First-principles data

Within PBEsol, NbWGeSi3 (space group Pm) is found to have a DOS within ~0.4 eV of E_F of 0.267 states/eV per atom.
W substituting for Mo in MoGeSi (space group Cmcm) (25% W) was studied in PBE, where its DOS within ~0.4 eV of E_F equals 0.193 states/eV per atom.
CoCuAl₂ (space group P4/mmm, no. 123) was studied in r2SCAN, where its DOS within ~0.4 eV of E_F equals 0.282 states/eV per atom, its spin polarisation of the electronic states near the Fermi level equals 3.78 % and its maximum spin magnetic moment on a single atom equals 0.734 μB.
Within PBE+D3(BJ), InTe-II is found to have a DOS within ~0.4 eV of E_F of 0.405 states/eV per atom.
A neutral Pt self-interstitial (Ptᵢ) in PtTe₂ (space group P-3m1, no. 164) (27-atom cell) was studied in optB88-vdW (remark: doubtful: the average over energy may be far from the value at the Fermi level itself, and can even change the other way), where its DOS within ~0.4 eV of E_F equals 0.438 states/eV per atom.
Within r2SCAN, a Nb substitutional on Ti (NbTi) (site 7 of 7) in HfTi₇Si₈ (space group Pm, no. 6) (1 in 14) is found to have a DOS within ~0.4 eV of E_F of 0.363 states/eV per atom.
Within PBE, a neutral Li vacancy (VLi) (site 1 of 6) in Li₇Pb₂ (space group Cmmm, no. 65) (36-atom cell) is found to have a DOS within ~0.4 eV of E_F of 0.212 states/eV per atom.
Within SCAN, a Se substitutional on N (SeN) in FeN (space group I-4m2, no. 119) (under +2.4% of biaxial strain in the (001) plane, 25% Se) is found to have a DOS within ~0.4 eV of E_F of 0.691 states/eV per atom.
Within PBE, a vanadium substitutional on W in MgCu2-type ZrW₂ (1 in 16) is found to have a DOS within ~0.4 eV of E_F of 0.547 states/eV per atom.
Within PBE+D3(BJ), NbWS₂Se₂ (space group P-6m2, no. 187) is found to have a DOS within ~0.4 eV of E_F of 0.397 states/eV per atom.
HfZr₂TiN₄ (space group P2/m, no. 10) was studied in optB88-vdW, where its DOS within ~0.4 eV of E_F equals 0.354 states/eV per atom.
Within PBE+rVV10L, MgSc₄CdAl₂ (space group R-3m, no. 166) is found to have a DOS within ~0.4 eV of E_F of 0.677 states/eV per atom.
Within PBEsol, W₆Re (space group C2/m, no. 12) is found to have a DOS within ~0.4 eV of E_F of 0.625 states/eV per atom, a G_H of 153.9 GPa, a modulus of elasticity (Hill average) of 399.9 GPa and a Poisson's ratio ν_H in the Hill approximation of 0.299.
PtSeTe (space group P3m1) was studied in PBEsol (remark: doubtful), where its DOS within ~0.4 eV of E_F equals 0.332 states/eV per atom.
A neutral Mo-on-Al antisite (site 2 of 5) in WMoAl10 (space group P312) (48-atom cell) was studied in PBEsol, where its DOS within ~0.4 eV of E_F equals 0.269 states/eV per atom.
Neutral As on the Sn site (AsSn) in CdSnAs₂ (space group R-3m, no. 166) (28-atom cell) was studied in TPSS, where its DOS within ~0.4 eV of E_F equals 0.516 states/eV per atom.
Within PBE, WMoN₂ (space group P6₃/mmc, no. 194) is found to have a DOS within ~0.4 eV of E_F of 0.421 states/eV per atom.
Within LDA, Hf₃TiTe₈ (space group P2/m, no. 10) (remark: doubtful: the average over energy may be far from the value at the Fermi level itself, and can even change the other way) is found to have a DOS within ~0.4 eV of E_F of 0.351 states/eV per atom.
Within PBEsol, Au on a lattice site (AuNi) in Ni (space group Fm-3m, no. 225) (1 in 27) is found to have a DOS within ~0.4 eV of E_F of 1.534 states/eV per atom, a spin polarisation of the electronic states near the Fermi level of -64.26 % and a maximum spin magnetic moment on a single atom of 0.626 μB.
Within PBEsol, Pd₂AgSn₂ (space group P3m1, no. 156) is found to have a DOS within ~0.4 eV of E_F of 0.315 states/eV per atom.
Within r2SCAN, a neutral Sc vacancy (VSc) in ScCd₃ (space group P6₃/mmc, no. 194) (24-atom cell) is found to have a DOS within ~0.4 eV of E_F of 0.557 states/eV per atom.
Within PBEsol, a neutral Si vacancy (VSi) (next to 4 Ni and 1 Pt) in Pt₂Ni₂GeSi₃ (space group Pm, no. 6) (32-atom cell) is found to have a DOS within ~0.4 eV of E_F of 0.267 states/eV per atom.
Within PBE, WGe₂ (space group I4/mmm, no. 139) is found to have a DOS within ~0.4 eV of E_F of 0.279 states/eV per atom.
Within GFN1-xTB (tight binding), Ga substituting for Si (site 4 of 7) in SnSi7C4Ge4 (space group P3m1) (4.76% Ga) is found to have a DOS within ~0.4 eV of E_F of 0.097 states/eV per atom.